r²SCAN gives rhombohedral LaAlO$_3$ (uniaxial strain ε = +2% along [11$\bar{2}$0]) a mean transverse strain ε$_{trans}$ of -0.449 %.
rigid-ion Morse (force field) predicts that Sr$_2$GeO$_4$ (space group P2$_1$/c) has a cell volume per atom of 15.5 Å^3/atom.
SCAN+rVV10 gives double perovskite Ba$_2$YSbO$_6$ a cell volume per atom of 14.8 Å^3/atom.
PET-OMAD-S (machine-learned potential) gives BaHN (space group I4mm) a G$_H$ of 15.40 GPa, an aggregate Young's modulus Y (VRH) of 41.48 GPa, an elastic modulus C$_{11}$ of 83.79 GPa, an elastic modulus C$_{12}$ of 20.59 GPa, an elastic modulus C$_{13}$ of 26.97 GPa and an elastic modulus C$_{33}$ of 90.81 GPa.